First-principles data

Task: estimate the PBEsol ΔSCF on r2SCAN+rVV10 geometries result for a C atom (in C9H24N3Zr; bonded to 3 H and N; C-N 1.44 Å; one of 2 alike) of reacted Zr(NEtMe)4 (split into C9H24N3Zr (on O and Si) and C3H8N (on Si)) on dried a-SiO2 slab with a free OH coverage of 1.4 nm⁻² and strained Si exposed at the surface (0.69 nm⁻² coverage) (remark: not checked against measurements; one small patch, and a learned potential made the glass; the surface is metastable, as it has a lower form; other products may be lower).
Answer: C 1s binding energy shift relative to C bonded to 3 H and N in gas-phase TEMAZ 0.16 eV